First-principles data

Q: What does LAK on r²SCAN geometries give for a Ga atom (neighbours O at 1.83, 1.83, 1.88 and 1.89 Å; nearest metal Zn at 2.79 Å; 4.19 Å from the defect) at an O vacancy (charge +1; the missing O was bonded to 2 In and 1 Ga; nearest metals Ga at 1.6 Å, In at 2.5 Å, In at 2.6 Å, Zn at 2.9 Å and Ga at 2.9 Å) in amorphous mixed oxide of indium, gallium and zinc in the atomic proportions 2:3:1 (remark: not checked against measurements; a learned potential made the glass; the isotropic part lacks core polarization; this form is never the stable one in HSE06)?
A: The ⁶⁹Ga Fermi-contact hyperfine constant is 116 MHz, the smallest-magnitude ⁶⁹Ga A-tensor principal value is 111 MHz, the principal ⁶⁹Ga hyperfine coupling constant of intermediate magnitude is 112 MHz and the gallium-69 principal hyperfine parameter A of largest magnitude is 125 MHz.

Q: What does DFT-r2SCAN give for a Ga atom (neighbours O at 1.82, 1.84 and 1.86 Å; nearest metal Zn at 3.13 Å; 1.84 Å from the defect) with the most spin in its sphere at an O vacancy (charge +1; the missing O was bonded to 1 Ga and 2 Zn; nearest metals Ga at 1.8 Å, Zn at 2.0 Å, Zn at 2.2 Å, Zn at 3.0 Å and Ga at 3.6 Å) in low-density a-InGaZnO4 model with ρ = 5.24 g·cm⁻³ (remark: not checked against measurements; a learned potential made the glass; this method's Ga and In couplings were 30 to 70% too small in two measured radicals; the isotropic part lacks core polarization; this form is never the stable one in HSE06)?
A: The ⁶⁹Ga Fermi-contact hyperfine constant is 1346 MHz, the smallest-magnitude ⁶⁹Ga A-tensor principal value is 1289 MHz, the principal ⁶⁹Ga hyperfine coupling constant of intermediate magnitude is 1292 MHz and the gallium-69 principal hyperfine parameter A of largest magnitude is 1457 MHz.

Task: estimate the LAK on r²SCAN geometries result for the metal with the most spin at an O vacancy (charge +1) in non-crystalline Ga2O3 (remark: not checked against measurements; a learned potential made the glass; the isotropic part lacks core polarization; such forms are almost never the stable ones; some sites may ionize in a larger cell; some sites aren't minima in HSE06).
Answer: isotropic ⁶⁹Ga hyperfine coupling (mean over 35 sites where that is Ga) 2776 MHz, isotropic ⁶⁹Ga hyperfine coupling (lowest of 35 sites where that is Ga) 1100 MHz, isotropic ⁶⁹Ga hyperfine coupling (highest of 35 sites where that is Ga) 5475 MHz, scatter (1σ) of the isotropic ⁶⁹Ga hyperfine coupling (over 35 sites where that is Ga) 1073 MHz, isotropic ⁶⁹Ga hyperfine coupling (mean over the 26 sites where it's bonded to 3 O) 3052 MHz and isotropic ⁶⁹Ga hyperfine coupling (mean over the 8 sites where it's bonded to 4 O) 2016 MHz

Task: estimate the DFT-r2SCAN result for a Ga atom (neighbours O at 1.89, 1.93 and 2.00 Å; nearest metal Zn at 3.09 Å; 2.67 Å from the defect) with the most spin in its sphere at an O vacancy holding one H (charge 0; as H on metal; the missing O was bonded to 1 Ga and 3 Zn; nearest metals Zn at 1.7 Å, Zn at 1.9 Å, Zn at 2.3 Å, Ga at 2.7 Å and Zn at 3.3 Å) in amorphous Ga-Zn-O with Ga:Zn = 1:2 (remark: not checked against measurements; a learned potential made the glass; this method's Ga and In couplings were 30 to 70% too small in two measured radicals; the isotropic part lacks core polarization; this form is never the stable one in HSE06).
Answer: ⁶⁹Ga Fermi-contact hyperfine constant 2296 MHz, smallest-magnitude ⁶⁹Ga A-tensor principal value 2255 MHz, principal ⁶⁹Ga hyperfine coupling constant of intermediate magnitude 2257 MHz and gallium-69 principal hyperfine parameter A of largest magnitude 2376 MHz

Task: estimate the HSE06 on r²SCAN geometries result for a Ga atom (neighbours O at 1.81, 1.82, 1.84 and 1.87 Å; nearest metal Ga at 3.04 Å; 6.08 Å from the defect) at an O vacancy holding one H (charge 0; as H on metal; the missing O was bonded to 3 Ga; nearest metals Ga at 1.5 Å, Ga at 2.0 Å, Ga at 2.7 Å, Zn at 2.8 Å and Zn at 3.4 Å) in amorphous Ga-Zn-O with Ga:Zn = 2:1 (remark: not checked against measurements; a learned potential made the glass; this method's Ga and In couplings were 30 to 70% too small in two measured radicals; the isotropic part lacks core polarization; this form is never the stable one in HSE06).
Answer: ⁶⁹Ga Fermi-contact hyperfine constant 75.8 MHz, smallest-magnitude ⁶⁹Ga A-tensor principal value 72.4 MHz, principal ⁶⁹Ga hyperfine coupling constant of intermediate magnitude 73.0 MHz and gallium-69 principal hyperfine parameter A of largest magnitude 82.0 MHz

Task: estimate the DFT-r2SCAN result for a Ga atom (neighbours O at 1.80, 1.83 and 1.89 Å; nearest metal Ga at 2.67 Å; 1.67 Å from the defect) with the most spin in its sphere at an O vacancy (charge +1; the missing O was bonded to 2 Ga and 1 Zn; nearest metals Ga at 1.4 Å, Ga at 1.7 Å, Zn at 2.6 Å, Zn at 3.1 Å and Zn at 3.2 Å) in amorphous Ga-Zn oxide (Ga:Zn = 1:5) (remark: not checked against measurements; a learned potential made the glass; the structure isn't a minimum in HSE06; this method's Ga and In couplings were 30 to 70% too small in two measured radicals; the isotropic part lacks core polarization; this form is never the stable one in HSE06).
Answer: ⁶⁹Ga Fermi-contact hyperfine constant 759 MHz, smallest-magnitude ⁶⁹Ga A-tensor principal value 696 MHz, principal ⁶⁹Ga hyperfine coupling constant of intermediate magnitude 697 MHz and gallium-69 principal hyperfine parameter A of largest magnitude 884 MHz

Task: estimate the HSE06 on r²SCAN geometries result for a Ga atom (neighbours O at 1.87, 1.89 and 1.89 Å; nearest metal Ga at 2.72 Å; 1.98 Å from the defect) with the most spin in its sphere at an O vacancy holding one H (charge 0; as H on metal; the missing O was bonded to 3 Ga; nearest metals Ga at 1.7 Å, Ga at 2.0 Å, Ga at 2.1 Å, Ga at 3.4 Å and Ga at 3.6 Å) in amorphous mixed oxide of indium, gallium and zinc in the atomic proportions 1:3:2 (remark: not checked against measurements; a learned potential made the glass; this method's Ga and In couplings were 30 to 70% too small in two measured radicals; the isotropic part lacks core polarization; this form is never the stable one in HSE06).
Answer: ⁶⁹Ga Fermi-contact hyperfine constant 1767 MHz, smallest-magnitude ⁶⁹Ga A-tensor principal value 1699 MHz, principal ⁶⁹Ga hyperfine coupling constant of intermediate magnitude 1704 MHz and gallium-69 principal hyperfine parameter A of largest magnitude 1897 MHz

Q: What does LAK on r²SCAN geometries give for a Ga atom (neighbours O at 1.90, 1.92, 1.93 and 2.06 Å; nearest metal Ga at 2.79 Å; 1.58 Å from the defect) at an O vacancy (charge +1; the missing O was bonded to 1 In and 2 Ga; nearest metals Ga at 1.6 Å, Ga at 1.7 Å, In at 2.6 Å, Ga at 3.3 Å and In at 3.7 Å) in amorphous In-Ga-O with In:Ga = 1:5 (remark: not checked against measurements; a learned potential made the glass; the isotropic part lacks core polarization; this form is never the stable one in HSE06)?
A: The ⁶⁹Ga Fermi-contact hyperfine constant is 708 MHz, the smallest-magnitude ⁶⁹Ga A-tensor principal value is 679 MHz, the principal ⁶⁹Ga hyperfine coupling constant of intermediate magnitude is 679 MHz and the gallium-69 principal hyperfine parameter A of largest magnitude is 765 MHz.

Task: estimate the HSE06 on r²SCAN geometries result for a Ga atom (neighbours O at 1.90, 1.94, 1.99 and 2.03 Å; nearest metal In at 3.03 Å; 1.85 Å from the defect) with the most spin in its sphere at an O vacancy (charge +1; the missing O was bonded to 2 Ga; nearest metals Ga at 1.9 Å, Ga at 2.4 Å, Zn at 2.7 Å, Ga at 2.9 Å and Zn at 3.0 Å) in amorphous In-Ga-Zn oxide (In:Ga:Zn = 1:4:1) (remark: not checked against measurements; a learned potential made the glass; this method's Ga and In couplings were 30 to 70% too small in two measured radicals; the isotropic part lacks core polarization; this form is never the stable one in HSE06).
Answer: ⁶⁹Ga Fermi-contact hyperfine constant 2478 MHz, smallest-magnitude ⁶⁹Ga A-tensor principal value 2418 MHz, principal ⁶⁹Ga hyperfine coupling constant of intermediate magnitude 2419 MHz and gallium-69 principal hyperfine parameter A of largest magnitude 2597 MHz

Task: estimate the LAK on r²SCAN geometries result for a Ga atom (neighbours O at 1.81, 1.84, 1.84 and 1.87 Å; nearest metal Ga at 3.00 Å; 4.94 Å from the defect) at an O vacancy (charge +1; the missing O was bonded to 2 Ga and 1 Zn; nearest metals Ga at 1.8 Å, Zn at 2.5 Å, Ga at 2.7 Å, Zn at 3.6 Å and Ga at 3.7 Å) in amorphous Ga-Zn-O with Ga:Zn = 1:1 (remark: not checked against measurements; a learned potential made the glass; the isotropic part lacks core polarization; this form is never the stable one in HSE06).
Answer: ⁶⁹Ga Fermi-contact hyperfine constant 59.7 MHz, smallest-magnitude ⁶⁹Ga A-tensor principal value 55.9 MHz, principal ⁶⁹Ga hyperfine coupling constant of intermediate magnitude 56.4 MHz and gallium-69 principal hyperfine parameter A of largest magnitude 66.7 MHz

Q: What does DFT-r2SCAN give for a Ga atom (neighbours O at 1.84, 1.86, 1.88 and 1.91 Å; H at 1.91 Å; nearest metal Zn at 2.87 Å; 1.91 Å from the defect) at interstitial H (charge 0; as H on metal; nearest metals Ga at 1.9 Å, In at 2.4 Å, In at 2.5 Å, In at 2.6 Å and Ga at 2.9 Å) in amorphous mixed oxide of indium, gallium and zinc in the atomic proportions 3:2:1 (remark: a learned potential made the glass; this method's Ga and In couplings were 30 to 70% too small in two measured radicals; the isotropic part lacks core polarization; this form is never the stable one in HSE06)?
A: The ⁶⁹Ga Fermi-contact hyperfine constant is -209 MHz, the smallest-magnitude ⁶⁹Ga A-tensor principal value is -192 MHz, the principal ⁶⁹Ga hyperfine coupling constant of intermediate magnitude is -218 MHz and the gallium-69 principal hyperfine parameter A of largest magnitude is -219 MHz.

Task: estimate the DFT-r2SCAN result for a Ga atom (neighbours O at 1.82, 1.82, 1.86 and 1.88 Å; nearest metal Ga at 2.99 Å; 4.59 Å from the defect) at an O vacancy (charge +1; the missing O was bonded to 1 In, 1 Ga and 1 Zn; nearest metals Ga at 1.6 Å, In at 2.0 Å, Zn at 2.4 Å, Zn at 3.2 Å and Zn at 3.3 Å) in amorphous mixed oxide of indium, gallium and zinc in the atomic proportions 1:1:2 (remark: not checked against measurements; a learned potential made the glass; this method's Ga and In couplings were 30 to 70% too small in two measured radicals; the isotropic part lacks core polarization; this form is never the stable one in HSE06).
Answer: ⁶⁹Ga Fermi-contact hyperfine constant 26.1 MHz, smallest-magnitude ⁶⁹Ga A-tensor principal value 24.7 MHz, principal ⁶⁹Ga hyperfine coupling constant of intermediate magnitude 25.5 MHz and gallium-69 principal hyperfine parameter A of largest magnitude 28.2 MHz

Q: What does DFT-r2SCAN give for a Ga atom (neighbours O at 1.83, 1.87, 1.87 and 1.92 Å; nearest metal In at 2.94 Å; 2.84 Å from the defect) at an O vacancy holding two H (charge +1; as two H on metals; the missing O was bonded to 1 In, 1 Ga and 1 Zn; nearest metals Zn at 1.7 Å, Ga at 2.0 Å, In at 2.3 Å, Ga at 2.8 Å and Zn at 3.6 Å) in amorphous mixed oxide of indium, gallium and zinc in the atomic proportions 2:1:1 (remark: a learned potential made the glass; the structure isn't a minimum in HSE06; this method's Ga and In couplings were 30 to 70% too small in two measured radicals; the isotropic part lacks core polarization; this form is never the stable one in HSE06)?
A: The ⁶⁹Ga Fermi-contact hyperfine constant is -28.2 MHz, the smallest-magnitude ⁶⁹Ga A-tensor principal value is -27.6 MHz, the principal ⁶⁹Ga hyperfine coupling constant of intermediate magnitude is -28.1 MHz and the gallium-69 principal hyperfine parameter A of largest magnitude is -28.8 MHz.

Task: estimate the LAK on r²SCAN geometries result for a Ga atom (neighbours O at 1.85, 1.86, 1.86 and 1.90 Å; nearest metal In at 2.82 Å; 2.33 Å from the defect) at interstitial H (charge 0; as H on metal; nearest metals In at 2.3 Å, Ga at 2.3 Å, In at 2.4 Å, Ga at 2.4 Å and Ga at 2.9 Å) in amorphous mixed oxide of indium, gallium and zinc in the atomic proportions 2:2:1 (remark: a learned potential made the glass; the isotropic part lacks core polarization; this form is never the stable one in HSE06).
Answer: ⁶⁹Ga Fermi-contact hyperfine constant -66.7 MHz, smallest-magnitude ⁶⁹Ga A-tensor principal value -64.6 MHz, principal ⁶⁹Ga hyperfine coupling constant of intermediate magnitude -67.1 MHz and gallium-69 principal hyperfine parameter A of largest magnitude -68.4 MHz

Q: What does LAK on r²SCAN geometries give for a Ga atom (neighbours O at 1.82, 1.84, 1.84 and 1.85 Å; nearest metal Ga at 2.80 Å; 4.08 Å from the defect) at an O vacancy (charge +1; the missing O was bonded to 3 Ga and 1 Zn; nearest metals Ga at 1.6 Å, Zn at 2.2 Å, Ga at 2.5 Å, Ga at 2.5 Å and Ga at 3.2 Å) in amorphous Ga-Zn-O with Ga:Zn = 5:1 (remark: not checked against measurements; a learned potential made the glass; the isotropic part lacks core polarization; this form is never the stable one in HSE06)?
A: The ⁶⁹Ga Fermi-contact hyperfine constant is 142 MHz, the smallest-magnitude ⁶⁹Ga A-tensor principal value is 137 MHz, the principal ⁶⁹Ga hyperfine coupling constant of intermediate magnitude is 137 MHz and the gallium-69 principal hyperfine parameter A of largest magnitude is 151 MHz.

Q: What does DFT-r2SCAN give for a Ga atom (neighbours O at 1.80, 1.83 and 1.93 Å; nearest metal Zn at 2.78 Å; 1.67 Å from the defect) with the most spin in its sphere at an O vacancy (charge +1; the missing O was bonded to 1 In, 1 Ga and 2 Zn; nearest metals Ga at 1.7 Å, Zn at 2.1 Å, Zn at 2.2 Å, In at 2.4 Å and Zn at 3.5 Å) in amorphous In-Ga-Zn oxide (In:Ga:Zn = 4:2:3) (remark: not checked against measurements; a learned potential made the glass; this method's Ga and In couplings were 30 to 70% too small in two measured radicals; the isotropic part lacks core polarization; this form is never the stable one in HSE06)?
A: The ⁶⁹Ga Fermi-contact hyperfine constant is 1732 MHz, the smallest-magnitude ⁶⁹Ga A-tensor principal value is 1663 MHz, the principal ⁶⁹Ga hyperfine coupling constant of intermediate magnitude is 1667 MHz and the gallium-69 principal hyperfine parameter A of largest magnitude is 1867 MHz.

Q: What does DFT-r2SCAN give for a Ga atom (neighbours O at 1.81, 1.84 and 1.90 Å; nearest metal Ga at 2.73 Å; 1.64 Å from the defect) with the most spin in its sphere at an O vacancy (charge +1; the missing O was bonded to 2 Ga and 1 Zn; nearest metals Ga at 1.6 Å, Ga at 1.8 Å, Zn at 2.5 Å, Ga at 3.4 Å and Zn at 3.5 Å) in amorphous mixed oxide of indium, gallium and zinc in the atomic proportions 1:3:6 (remark: not checked against measurements; a learned potential made the glass; this method's Ga and In couplings were 30 to 70% too small in two measured radicals; the isotropic part lacks core polarization; this form is never the stable one in HSE06)?
A: The ⁶⁹Ga Fermi-contact hyperfine constant is 919 MHz, the smallest-magnitude ⁶⁹Ga A-tensor principal value is 856 MHz, the principal ⁶⁹Ga hyperfine coupling constant of intermediate magnitude is 859 MHz and the gallium-69 principal hyperfine parameter A of largest magnitude is 1042 MHz.

Q: What does DFT-r2SCAN give for a Ga atom (neighbours O at 1.79, 1.87, 1.87 and 1.90 Å; nearest metal Ga at 3.03 Å; 4.38 Å from the defect) at an O vacancy (charge +1; the missing O was bonded to 1 In, 1 Ga and 2 Zn; nearest metals Ga at 1.8 Å, Zn at 2.2 Å, In at 2.5 Å, Zn at 2.6 Å and Zn at 3.2 Å) in amorphous mixed oxide of indium, gallium and zinc in the atomic proportions 1:1:4 (remark: not checked against measurements; a learned potential made the glass; this method's Ga and In couplings were 30 to 70% too small in two measured radicals; the isotropic part lacks core polarization; this form is never the stable one in HSE06)?
A: The ⁶⁹Ga Fermi-contact hyperfine constant is 114 MHz, the smallest-magnitude ⁶⁹Ga A-tensor principal value is 109 MHz, the principal ⁶⁹Ga hyperfine coupling constant of intermediate magnitude is 109 MHz and the gallium-69 principal hyperfine parameter A of largest magnitude is 124 MHz.

Q: What does DFT-r2SCAN give for a Ga atom (neighbours O at 1.84, 1.87 and 1.95 Å; nearest metal Zn at 2.94 Å; 1.9 Å from the defect) with the most spin in its sphere at an O vacancy (charge +1; the missing O was bonded to 3 Ga; nearest metals Ga at 1.8 Å, Ga at 1.9 Å, Ga at 2.1 Å, Zn at 2.7 Å and Ga at 3.6 Å) in amorphous mixed oxide of indium, gallium and zinc in the atomic proportions 1:2:1 (remark: not checked against measurements; a learned potential made the glass; this method's Ga and In couplings were 30 to 70% too small in two measured radicals; the isotropic part lacks core polarization; this form is never the stable one in HSE06)?
A: The ⁶⁹Ga Fermi-contact hyperfine constant is 2720 MHz, the smallest-magnitude ⁶⁹Ga A-tensor principal value is 2639 MHz, the principal ⁶⁹Ga hyperfine coupling constant of intermediate magnitude is 2642 MHz and the gallium-69 principal hyperfine parameter A of largest magnitude is 2879 MHz.

Task: estimate the DFT-r2SCAN result for a Ga atom (neighbours O at 1.83, 1.83, 1.91 and 1.92 Å; H at 1.95 Å; nearest metal Ga at 3.04 Å; 1.95 Å from the defect) at interstitial H (charge 0; as H on metal; nearest metals In at 1.9 Å, Ga at 2.0 Å, Zn at 2.4 Å, In at 3.5 Å and Zn at 3.6 Å) in amorphous mixed oxide of indium, gallium and zinc in the atomic proportions 3:1:1 (remark: a learned potential made the glass; the structure isn't a minimum in HSE06; this method's Ga and In couplings were 30 to 70% too small in two measured radicals; the isotropic part lacks core polarization; this form is never the stable one in HSE06).
Answer: ⁶⁹Ga Fermi-contact hyperfine constant -148 MHz, smallest-magnitude ⁶⁹Ga A-tensor principal value -130 MHz, principal ⁶⁹Ga hyperfine coupling constant of intermediate magnitude -153 MHz and gallium-69 principal hyperfine parameter A of largest magnitude -160 MHz

Task: estimate the HSE06 on r²SCAN geometries result for a Ga atom (neighbours O at 1.83, 1.85 and 1.88 Å; H at 1.60 Å; nearest metal Ga at 3.10 Å; 1.6 Å from the defect) at an O vacancy holding one H (charge 0; as H on metal; the missing O was bonded to 2 In and 2 Ga; nearest metals Ga at 1.9 Å, Ga at 2.1 Å, In at 2.2 Å, In at 2.6 Å and Ga at 3.4 Å) in amorphous In-Ga-O with In:Ga = 2:1 (remark: not checked against measurements; a learned potential made the glass; it may ionize in a larger cell; this method's Ga and In couplings were 30 to 70% too small in two measured radicals; the isotropic part lacks core polarization; this form is never the stable one in HSE06).
Answer: ⁶⁹Ga Fermi-contact hyperfine constant 356 MHz, smallest-magnitude ⁶⁹Ga A-tensor principal value 340 MHz, principal ⁶⁹Ga hyperfine coupling constant of intermediate magnitude 340 MHz and gallium-69 principal hyperfine parameter A of largest magnitude 387 MHz